First-principles data

According to PBEsol, a substitutional Mn impurity at the Ti site (MnTi) in SnTi<sub>3</sub> (Pm-3m) (1/24 substitution) has an average DOS within approximately ±0.4 eV of the Fermi level of 1.449 states/eV per atom, a spin polarisation of the electronic states near the Fermi level of -0.21 %, a net μ<sub>spin</sub> per cell of 3.471 Bohr magnetons and a largest local magnetic moment (spin contribution) of 3.057 Bohr magnetons.
At the HSE06 level, Al substituting for As in Pd7ZnAs2Te2 (I4/mmm) (1 in 4) (remark: doubtful: it includes the strain energy of another functional's geometry) shows an energy of substitution of 0.22 eV.
At the PBEsol level, Mg<sub>2</sub>SiO<sub>4</sub> (I4<sub>1</sub>/amd) shows a calculated largest energy gap near the Fermi level of 4.929 eV and a calculated highest occupied to lowest unoccupied eigenvalue gap of 4.929 eV. When Mg2SiO4 (forsterite, Pnma) is measured, the band gap is 8.4 eV (single crystal).
According to HSE12s, a (010)-oriented surface of NbTiZrN<sub>3</sub> (C2/c) (4.7 Å thick layer) has an E<sub>vac</sub> − E<sub>F</sub> of 2.88 eV.